When Al3PAs2 in Cmc2_1, #36 is calculated with GGA-PBEsol, the polycrystalline longitudinal sound velocity is 6.299 km s⁻¹, the shear sound speed (polycrystalline) is 3.482 km s⁻¹ and the Debye temperature from elastic constants is 411.6 K.

We ran GW (G0W0 from r2SCAN) on Ir incorporated on the Pt sublattice (site 1 of 3) in PtS in P4_2/m, #84 (1 out of 16) and found that its computed largest energy gap near the Fermi level is 0.429 eV and its computed gap between the highest occupied and lowest unoccupied levels is 0.297 eV. In the lab, undoped PtS (P42/mmc) shows an optical gap of 0.8 eV (298 K).

We ran PET-MAD-S 1.6 (machine-learned potential) on the (110) ScZr4N5 surface in I4/m, #87 (5.1 Å thin film) and found that its surface energy γ is 2.50 J m-2.

When Mo2Sb3 in C2/m is calculated with PET-MAD-S 1.6 (machine-learned potential), the formation enthalpy is 0.04 eV/atom.

We ran r2SCAN meta-GGA on a neutral Ga vacancy in TaPt9Ga2 in P4/mmm (24-atom cell) and found that its DOS within ~0.4 eV of E_F is 0.545 states/eV per atom.

When C incorporated on the N sublattice in BaZrN2 in I-42d, #122 (25% C-doped) is calculated with r2SCAN meta-GGA, the total spin moment per cell is 1 μ_B and the maximum local spin moment is 0.343 μ_B.

We ran GGA-PBEsol on RbNiInCl6 in P312, #149 and found that its bulk modulus K is 20 GPa.

When Nb5Pt in P-1, #2 is calculated with r2SCAN+SOC, the DOS within ~0.4 eV of E_F is 0.769 states/eV per atom.

When the (10-11) Y4Rh2Au surface in R-3m, #166 (4.1 Å thin film) is calculated with optB88-vdW (remark: doubtful), the DOS within ~0.2 eV of E_F is 0.909 states/eV per atom.

When a neutral Si vacancy (site 7 of 14) in GeSi7 in R3m (48-atom cell) is calculated with MS-PBEl, the computed gap between the highest occupied and lowest unoccupied levels is 0.000 eV.

When the (010) MgCN2 surface in Pnma, #62 (6.5 Å thin film) is calculated with GGA-PBEsol, the ionisation energy is 5.80 eV.

We ran r2SCAN+D3(BJ) on a two-dimensional crystal of LiAlP2S6 in C2/c, #15 (layer number N = 1) and found that its computed bandgap energy is 3.35 eV.

When Ru substituting for Co (site 2 of 4) in Rh3Co7 in P-6m2 (14.3% Ru) is calculated with HSE03, the DOS within ~0.4 eV of E_F is 0.452 states/eV per atom, the spin polarization ratio near the Fermi energy is -23.93 %, the total spin moment per cell is 15.86 μ_B and the maximum local spin moment is 2.343 μ_B.

When Nb substituting for Ta in Zr2TaWC4 in P2/m (1 in 4) is calculated with r2SCAN meta-GGA, the DOS within ~0.4 eV of E_F is 0.292 states/eV per atom.

We ran HSE06 hybrid DFT on the (010) Sr2PbO4-type Mn2GeO4 surface (13.9 Å thin film) (remark: not the ground state) and found that its average nearest-neighbor distance is 1.944 Å, its film thickness t from the outermost nuclear positions is 12.57 Å and its minimum atomic pair distance r_min is 1.837 Å.

When Si substituting for N (site 1 of 3) in YSc3In2N6 in C2 (1 in 18) is calculated with GGA-PBEsol, the computed largest energy gap near the Fermi level is 0.475 eV and the computed gap between the highest occupied and lowest unoccupied levels is 0.000 eV.